Simulation summary

Task: estimate the r2SCAN meta-GGA result for a carbon atom occupying an oxygen lattice site in m-hafnium(IV) oxide (3-fold Hf-coordinated O site, mean distance 2.08 Å, total magnetic moment 0 μB for q = +4 and 1 μB for q = +3, metastable configuration for q = +4) (remark: it has rearranged away from the named sites).
Answer: configuration-coordinate difference ΔQ between the q = +4 and q = +3 equilibrium geometries 2.87 amu^½ Å and max. atomic displacement, +4/+3 0.19 Å